LaYAl2O6 (space group Imm2, no. 44), at a pressure of 6 GPa
functional: r2SCAN meta-GGA
theoretical lowest direct band-gap energy E_dir: 4.661 eV

C9H5N (space group P-1)
functional: rVV10
theoretical lowest direct band-gap energy E_dir: 2.851 eV

Cs2Rb2HgSb2 (space group R-3m), +1% biaxial strain in the (0001) plane
functional: RS-DDH
theoretical lowest direct band-gap energy E_dir: 1.731 eV

SrCaAg2AsP (space group P-3m1), -1.5% biaxial strain in the (0001) plane
functional: HSE06 hybrid DFT
theoretical lowest direct band-gap energy E_dir: 0.657 eV
ΔE vs. the undeformed cell: 5.969 meV/atom
average in-plane stress (σ_xx + σ_yy)/2 (tensile > 0): -2.821 GPa

In3AlGaP2As3 (space group Pm, no. 6), -2.4% strain applied along the [001] axis
functional: GLLB-SC
theoretical lowest direct band-gap energy E_dir: 1.019 eV

LuAlH6 (space group R-3m, no. 166), at a pressure of 2 GPa
functional: HSE06 hybrid DFT
theoretical lowest direct band-gap energy E_dir: 3.853 eV
directionally averaged hole effective mass (harmonic mean): 0.435 mₑ

Ga2O3 (space group C2/m, no. 12)
functional: HSE06 hybrid DFT
theoretical lowest direct band-gap energy E_dir: 3.109 eV
expt.: Ga2O3 (β, C2/m): smallest direct gap 4.9 eV (ARPES)

Ga2P2SnO8 (space group P-3, no. 147), in the unit cell of In2P2SnO8
functional: HSEsol
theoretical lowest direct band-gap energy E_dir: 5.052 eV

YScO4 (space group Cm, no. 8)
functional: rSCAN
theoretical lowest direct band-gap energy E_dir: 4.151 eV

PdSe2 (space group Fd-3m)
functional: HSE06+D3(BJ)
theoretical lowest direct band-gap energy E_dir: 0.939 eV
relative total energy (Pnnm phase taken as zero): 36.36 meV/atom

BaSnO3 (space group Pm-3m, no. 221), at a pressure of 12 GPa
functional: r2SCAN meta-GGA
theoretical lowest direct band-gap energy E_dir: 2.890 eV
expt.: BaSnO3 (Pm-3m) at ambient pressure: smallest direct gap 3.5 eV (single crystal, onset of direct absorption, approximate, ellipsometry)

Ag4Cd2SiGeS8 (space group Pm, no. 6), ε_biax = -2% in the (001) plane
functional: r2SCAN meta-GGA
theoretical lowest direct band-gap energy E_dir: 1.291 eV